First-principles data

r²SCAN gives BaCoGa3 [Pm-3m] a reflectivity (450 nm) of 56 %, a reflectivity (550 nm) of 50 %, a reflectivity (633 nm) of 50 % and a reflectivity (650 nm) of 49 %.
r²SCAN gives CoLu₄B₁₃ [P4/mnc, tetragonal] a reflectivity (450 nm) of 35 %, a reflectivity (550 nm) of 44 %, a reflectivity (633 nm) of 45 % and a reflectivity (650 nm) of 45 %.
r²SCAN predicts that Rh₃Zr₂Si [R-3m, rhombohedral] has a reflectivity (450 nm) of 55 %, a reflectivity (550 nm) of 59 %, a reflectivity (633 nm) of 60 % and a reflectivity (650 nm) of 61 %.
r²SCAN gives CuNiCa₂ [Amm2, orthorhombic] a reflectivity (450 nm) of 51 %, a reflectivity (550 nm) of 56 %, a reflectivity (633 nm) of 55 % and a reflectivity (650 nm) of 54 %.